Compound  Space group  System  Functional  Remark  Result
bare α-quartz SiO2(0001), closed by siloxane bridges  -  band of the umbrella of CH3 bonded to C (mixed with the wag of CH2 bonded to C and N; 4 modes per cell) at the reacting site after the step Hf(NEtMe)4 → Hf(NEtMe)3* + NEtMe*, 1.4 nm² per periodic cell  r²SCAN+rVV10  not checked against measurements; the product may have lower forms  IR intensity per cell from the dynamic dipole normal to the surface 22 km/mol
Ruddlesden-Popper Sr4Ti3O10  -  (001) film at +2% biaxial strain, space group Aea2  r²SCAN+rVV10  not checked against measurements  O-projected weight of the valence band edge 0.98; Ti contribution to the conduction band minimum 0.90; O contribution to the conduction band minimum 0.06
SiO₂/4H-SiC (polar faces, model 4)  -  C atom (bonded to 3 Si at 1.78 to 1.79 Å; 2.1 Å from the defect's centre; 3.1 Å into the 4H-SiC from the interface at the C face (000-1) of 4H-SiC) at a Si vacancy (charge -3; spin moment 1 μB; 3.9 Å into the 4H-SiC from the interface at the C face (000-1) of 4H-SiC) in a stack  HSE06 hybrid DFT  one small model of the interface  IAO-derived net atomic charge q(C) in the ground state -1.18 e
Ca-alloyed SrTiO₃ perovskite with 4 Ca on the Sr sublattice per 8 formula units  -  one quasi-random cell, (001) film clamped to the lattice of SrRuO3, space group Pm, pseudocubic axes a ≤ b  DFT-LDA  the same calculation in PBEsol on the r2SCAN+rVV10 structure missed its lab check; for one orientation of the dopants  aa component of the electronic dielectric tensor 5.62; optical dielectric constant along the b axis 5.96; ε∞ along c 6.10
reaction Mo((CH3)3CN)2Cl2* + AlH3* → Mo((CH3)3CN)2Cl* + AlH3Cl* on Mo(110)  -  -  r²SCAN+rVV10//rev-vdW-DF2  this method puts whole depositions too far uphill; a bond is so stretched that an adsorbate may be little more than its pieces  reaction energy relative to isolated adsorbed species, without coadsorbate interactions 0.31 eV
near-interface trivalent silicon (two Si back bonds, one O back bond), Al₂O₃ on Si(001)  -  0.6 Å into the Si from interface 1, the upper (001) face of Si against Al2O3, Fermi level at the VBM of Si, against H2 molecules  HSE06 hybrid DFT  one site in one model; not checked against measurements  formation energy of the defect in charge state +1 relative to the same site passivated by hydrogen 0.58 eV; formation energy of the defect in charge state 0 relative to the same site passivated by hydrogen 1.16 eV; formation energy of the defect in charge state -1 relative to the same site passivated by hydrogen 2.11 eV
4H-SiC  P63mc  interstitial C next to interstitial C, 4H polytype, charge +2, on the C site with 4 Si at 1.88 to 1.90 Å and the C site with 4 Si at 1.89 Å  r2SCAN meta-GGA  such values missed their lab check; the frozen core may make Si's shifts 10 to 20% too large  Si 2p binding energy shift relative to defect-free bulk in the initial-state approximation (single atom 1.8 Å from the defect centre) 1.43 eV; Si 2p binding energy shift relative to defect-free bulk in the initial-state approximation (single atom 2.2 Å from the defect centre) 1.27 eV; initial-state Si 2p BE shift vs. the perfect crystal (avg. of 2 atoms, 2.6 Å from defect center) 0.93 eV; initial-state Si 2p BE shift vs. the perfect crystal (avg. of 2 atoms, 3.2 Å from defect center) 0.64 eV; Si 2p binding energy shift relative to defect-free bulk in the initial-state approximation (single atom 3.5 Å from the defect centre) 0.85 eV
W(110) (clean surface)  -  reaction MoCl5 → MoCl4* + Cl* at a full inhibitor layer of 1,3-diisopropylimidazol-2-ylidene (bound by IiPr → C9H15N2* + ½ H2; 1.3 per nm²), in-plane cell area 1.48 nm²  optB88-vdW//r²SCAN+rVV10  not checked against measurements; an unconfirmed saddle; the inhibitors move aside, over an unknown barrier  ETS relative to the separated reactants -5.57 eV; barrier height measured from the adsorbed state 0.11 eV; ETS(inhibited) − ETS(uninhibited), each at its best site 0.43 eV
beta-Si₃N₄  -  C_N–C_Si complex, charge -1, on the N site with 3 Si at 1.73 to 1.74 Å, atom: Si with 3 N at 1.73 to 1.75 Å and 1 C at 1.81 Å, 1.8 Å from the defect  PBEsol ΔSCF on r²SCAN geometries  such values missed their lab check; the frozen core may make Si's shifts 10 to 20% too large  ΔEB(Si 2p) relative to the perfect crystal -1.02 eV
bare C54-TiSi₂(001) surface relative to amorphous SiO₂ (OH density 4.1 nm⁻²)  -  initial uptake of bis(cyclopentadienyl)dihydridomolybdenum with no inhibitor, partial pressure of the precursor: 10 Pa  transition-state theory on r²SCAN+rVV10 (no better than guessing on published processes)  this method missed its lab check on sticking probabilities; first steps on ideal surfaces, not a film's selectivity; one patch of a glass that a learned potential made; the slab has a lower form; this approach missed its lab check on selectivity; uptake on SiO2 may be too high; uptake on TiSi2(001) may be too high  log₁₀ of the uptake selectivity ratio, TiSi₂(001) over SiO₂, at 350 °C 6.5
AlB2-type LuB₂  P6/mmm  r2SCAN-relaxed structure  LAK + Boltzmann transport with a constant mean free path  not checked against measurements  three-axis average of the transverse orbital MR at a field-mean free path product of 100 T nm 0.31 %; three-axis average of the transverse orbital MR at a field-mean free path product of 1000 T nm 17 %; ordinary (orbital) longitudinal magnetoresistance averaged over three axes at a field–mean-free-path product of 100 T nm 0.095 %; ordinary (orbital) longitudinal magnetoresistance averaged over three axes at a field–mean-free-path product of 1000 T nm 6.2 %
the fcc Ir(111) / about 10 Å of melt-quenched W2C / fcc Ir(111) junction  -  the lowest in energy of 3 small samples, listed from the bottom up, close-packed rows parallel, the two leads aligned  LAK + Landauer transport  the same calculation in r2SCAN missed its lab check on sharp joins of pure metals; a learned potential made the glass  resistance–area product (RA) 3.05 fΩ m²; mean electron reflection probability 85.0 %; Landauer conductance divided by cross-sectional area 0.2791 ×10¹⁵ S/m²
Σ51 (117)[1-10] symmetric tilt grain boundary in CsCl-type RuAl  -  -  PBEsol + Landauer transport  the same calculation in r2SCAN missed its lab check on pure metals' clean boundaries; its magnetic state is unsure  resistance–area product (RA) 0.593 fΩ m²; mean electron reflection probability 43.4 %; Landauer conductance divided by cross-sectional area 0.7313 ×10¹⁵ S/m²
bare W(110) versus amorphous Si₃N₄ with surface densities of 4.3 nm⁻² NH₂ and 4.3 nm⁻² NH  -  initial uptake of tetrakis(dimethylamido)hafnium after the inhibitor C6H6 (100 Pa; a full layer wherever it stays), partial pressure of the precursor: 10 Pa  transition-state theory on r²SCAN+rVV10 (no better than guessing on published processes)  this method missed its lab check on sticking probabilities; first steps on ideal surfaces, not a film's selectivity; one patch of a glass that a learned potential made; the slab has a lower form; this approach missed its lab check on selectivity; uptake on W(110) is rough  log10 of the W(110)/Si₃N₄ uptake rate ratio at 150 °C -16.8; log10 of the W(110)/Si₃N₄ uptake rate ratio at 250 °C -14.0; log10 of the W(110)/Si₃N₄ uptake rate ratio at 350 °C -11.8
V₂N  P3̄1m  vacancy-mediated migration of Al, substitutional on the V site, paired with a V vacancy, chemical potentials limited by the elemental phases or spontaneous vacancy formation, competing compounds neglected  PBEsol on r²SCAN geometries  the same calculation in r2SCAN missed its lab check; diffusion in real samples may be far faster  Q with thermal equilibrium vacancies (V-rich limit) 5.58 eV; Q with thermal equilibrium vacancies (N-rich limit) 3.89 eV
O at an interstitial site in amorphous In-Ga-Zn oxide (In:Ga:Zn = 1:4:1 at. ratio)  -  at a site where it rests at charge 0 as a peroxide ion, with O bonded to Ga at 1.91 Å, Zn at 1.94 Å, and O bonded to Ga at 1.86 Å, In at 2.26 Å  HISS  a learned potential made the glass; not checked against measurements, and a related check on crystals missed; a single hole may be bound too weakly; one site in one model  charge-state transition level (2-/1-) under the CBM 2.38 eV; charge-state transition level (2-/1-) referenced to the VBM 1.56 eV